At the HSE06 level, orthorhombic Ba2ZnO3 (space group Immm, No. 71) (uniaxially strained by +1% along [100]) shows a distance from barium to the furthest atom in its first coordination sphere of 2.840 Å and a mean lateral strain ε_lat of -0.232 %.

According to HSE06, orthorhombic Ba3Sn2O7 (space group Cmmm, No. 65) has a distance from barium to the furthest atom in its first coordination sphere of 2.922 Å.

At the r²SCAN level, BaAgN (space group C2/c) (-1.2% uniaxial strain along [010]) shows a distance from barium to the furthest atom in its first coordination sphere of 2.946 Å and a mean lateral strain ε_lat of 0.422 %.

According to r²SCAN, monoclinic BaTi2AlO6 (space group Cm, No. 8) (uniaxially strained by -2% along [001]) has a distance from barium to the furthest atom in its first coordination sphere of 2.619 Å and a mean lateral strain ε_lat of 0.594 %.

According to r²SCAN, Ba2Bi2O7 (space group C2/m) (-3.6% biaxial strain in the (010) plane) has a distance from barium to the furthest atom in its first coordination sphere of 2.774 Å and an out-of-plane strain normal to (010) of 4.501 %.

According to r²SCAN, orthorhombic Ba2IrPtIn4 (space group Amm2, No. 38) (uniaxially strained by +1% along [010]) has a distance from barium to the furthest atom in its first coordination sphere of 3.761 Å and a mean lateral strain ε_lat of -0.435 %.

According to r²SCAN, orthorhombic Ba3Ti2O7 (space group Imm2, No. 44) has a distance from barium to the furthest atom in its first coordination sphere of 2.882 Å.

According to HSE06, Ba2ZnBi2 (space group Ibam) (+2.4% uniaxial strain along [010]) has a distance from barium to the furthest atom in its first coordination sphere of 3.743 Å and a mean lateral strain ε_lat of -0.408 %.